At the GGA-PBEsol level, rhombohedral Cd$_3$BeS$_2$Se$_2$ [R3m] shows a hole effective mass m$_h$* harmonically averaged over directions of 0.309 m₀, a Hill shear modulus of 18.81 GPa, a Young's modulus E in the Hill approximation of 51.09 GPa, a c$_{11}$ of 82.99 GPa and a c$_{12}$ of 43.71 GPa.
According to r²SCAN, monoclinic ordered Y$_2$NBr$_{2.5}$Cl$_{0.5}$ [Cm] has a hole effective mass m$_h$* harmonically averaged over directions of 2.769 m₀, a Γ-point frequency of the computational cell's topmost phonon branch of 591.5 1/cm and an excess enthalpy over a mechanical mixture of C2/m Y$_2$NCl$_3$ and C2/m Y$_2$NBr$_3$ of -2.516 meV/atom.
At the mBEEF level, trigonal MgMnTeO$_6$ [P312] (remark: not the ground state) shows a formation energy from the elements of -2.0 eV per atom.
According to PET-MAD-S 1.6 (machine-learned potential), hexagonal Y$_3$AgAl$_3$Ge$_2$ [P$\bar{6}$2m] has a bulk modulus of 78 GPa.